Q: What does ωB97M-V//r2SCAN+rVV10 give for O2 on the 2×1 reconstructed Ge(100) surface terminated by one Cl per dimer atom (intact molecule, surface coverage 0.78 nm^-2) (remark: not checked against measurements; distant slab atoms move, so it may depend on the cell's size; at best metastable, as a reacted form is lower in r2SCAN+rVV10; a bond of the surface opens)?
A: The binding energy to the surface (negative if bound) is -0.45 eV.

Q: What does r2SCAN with semicore states give for an O atom (bonded to 2 In, 1 Ga and 1 Zn at 1.94 to 2.35 Å) in a-In–Ga–Zn–O with cation ratio In:Ga:Zn = 2:1:1 (no defects, quench #5) (remark: such values missed their lab check; a learned potential made the glass)?
A: The ¹⁷O NMR quadrupolar coupling parameter C_Q is -3.97 MHz.

Q: What does RPBE on rescaled r2SCAN geometries give for Cl in an interstitial position in tantalum (#229) (preferred site, Cl with 6 Ta nearest neighbors, HCl as Cl source and H2 as by-product) (remark: not checked against measurements)?
A: The energy of solution ΔE_sol (ZPE not included) is 3.03 eV and the dissolution energy with r2SCAN zero-point correction is 3.05 eV.

Q: What does HSE06 on r2SCAN+rVV10 geometries give for ZrO2 (polar orthorhombic Pca2₁) doped with Mg on 3.12% of the cation sublattice and charge-balanced by vacancies on 1.56% of O sites ((111)-oriented film at 0% epitaxial strain, biaxial, one Zr31MgO63 special quasirandom structure, uniform switching through the t-phase)?
A: The computed energy gap (at the transition state) is 5.44 eV.

Task: estimate the rev-vdW-DF2 result for solid Ni(C14H23)2 (C14H23 has SMILES CC(C)c1cc(C(C)C)c(C(C)C)[cH-]1) (molecular solid crystallizing in P-1, primitive cell containing 1 formula unit) (remark: this method missed its lab check on differences between like compounds; probably too high, as the crystal has no thermal expansion or disorder).
Answer: solid-to-vapor entropy change at 1 bar and 298 K 245 J/(mol K)

Task: estimate the ωB97X-D3(BJ) result for gaseous PtOCl⁺ (triplet, cation of: chlorooxoplatinum).
Answer: Hirshfeld charge on Pt 0.89 e, Hirshfeld charge on O 0.02 e, Hirshfeld charge on Cl 0.09 e, Pt Hirshfeld spin population 0.91, O Hirshfeld spin population 1.03 and Cl Hirshfeld spin population 0.06

Q: What does BEEF-vdW + harmonic transition-state theory on rescaled rev-vdW-DF2 geometries and vibrations give for carbon diffusion toward the stepped Mo(321) surface from below (C coverage 1.8 nm⁻², lowest-energy subsurface site (depth ≤ 2.15 Å) → lowest-energy adsorption site)?
A: The rate constant at 200 °C expressed as log₁₀(k/s⁻¹) is 3.1, the rate constant at 300 °C expressed as log₁₀(k/s⁻¹) is 4.9 and the rate constant at 400 °C expressed as log₁₀(k/s⁻¹) is 6.1.

Q: What does RPBE//rev-vdW-DF2 give for HCN* on N-precovered Ru(0001), 5.9 N nm⁻² (A = 1.02 nm²) (remark: the same calculation in rev-vdW-DF2 missed its lab check on clean surfaces)?
A: The ΔE_ads (negative for stable adsorption) is -0.37 eV and the coverage-induced change in adsorption energy from the clean surface (positive if weaker) is 0.84 eV.

Task: estimate the DFT (r2SCAN) result for H in an interstitial position in Ti2AlN (#194) (another low-lying interstitial site, H adjacent to 3 Ti, 3 Al and 1 N, closest Ti site of the pristine host 2.03 Å away).
Answer: QTAIM atomic charge q(H) -0.80 e and Bader atomic volume of hydrogen 6.0 Å^3

Q: What does DFT (r2SCAN) give for titanium disilicide (#70) (C54 phase, b < a < c, (001)[110] shear, all other stress components relaxed)?
A: The minimum eigenvalue of the acoustic tensor at 21% shear strain is 26.3 GPa.

Task: estimate the r2SCAN-D4/SMD//B3LYP-D4 result for the aqueous cleavage of the Ge-Si bond of Ge(SiH3)(OH)2-SiH3 (a cluster model of SiGe) by HF with H3O⁺ (3 further explicit waters, etchant at 1 mol/L, its parts already together, associative path) (remark: this method missed its lab check; ωB97M-V's barriers for Ge and SiGe are far above those from measured etch rates).
Answer: largest free energy barrier at 25 °C measured from the reactants or any preceding minimum 157.3 kJ mol⁻¹ and log10 of the Eyring rate constant per bond (s⁻¹) at 25 °C and 1 M preassociated etchant -14.8

Q: What does rev-vdW-DF2 give for the N(CH3)3 adlayer on the Al-terminated Al3Ti(110) surface (A = 1.4 nm²) (remark: not checked against measurements; at best metastable in rev-vdW-DF2)?
A: The integral adsorption energy per adsorbate at 2.9 nm⁻² (negative if bound) is -0.78 eV.

Task: estimate the r2SCAN with half a core hole result for an O atom (of a hydroxyl; neighbours Ga at 1.96 Å (which has 4 O), In at 2.27 Å (6 O), In at 2.30 Å (6 O); H at 1.001 Å; 1.0 Å from the defect) at interstitial H (charge +1; as a hydroxyl; nearest metals Zn at 2.4 Å, In at 2.6 Å, Ga at 2.6 Å, In at 2.8 Å and In at 3.1 Å) in amorphous In-Ga-Zn oxide (In:Ga:Zn = 5:1:3) (remark: such values missed their lab check; a learned potential made the glass).
Answer: O K-edge XANES onset shift (same atom, with defect minus without) 1.88 eV and O K-edge XANES centroid shift (same atom, with defect minus without) 1.63 eV

Q: What does PBEsol + Boltzmann transport with a constant relaxation time give for L12 VRh3 (r²SCAN geometry) (remark: the same calculation in r2SCAN missed its lab check on Hall coefficients for a constant mean free path)?
A: The ordinary RH (295 K, B → 0) is 2.98 ×10⁻¹⁰ m³/C.

Q: What does r2SCAN+rVV10 give for the ZrS2/Ga2Se3 heterobilayer with polar α-In2Se3-type Ga2Se3 (1×1 on 1×1 supercell, polar layer strained to match, polarization pointing away from ZrS2, which sits on the sixfold-coordinated side) (remark: not checked against measurements)?
A: The VBO (ZrS2 − polar layer) is -0.655 eV, the ZrS2 VBM with respect to the vacuum level below the polar layer is -5.452 eV, the conduction band discontinuity, Ec(ZrS2) − Ec(polar layer) is -0.532 eV and the energy of the ZrS2 conduction band bottom minus the vacuum energy under the polar layer is -3.936 eV.

Q: What does PBE0-D3(BJ)/SMD//B3LYP-D4 with no outer waters give for the aqueous-phase ligand substitution step [Cu(H2O)6]²⁺ + C2H6O2 ⇄ [Cu(C2H6O2)(H2O)5]²⁺ + H2O (ligand, in any protonation state: ethylene glycol) (remark: the same calculation in ωB97M-V/SMD missed its lab check; the method's mean absolute error on like measurements is 8.8 log units)?
A: The log10 of the complex formation constant at 25 °C is 0.5.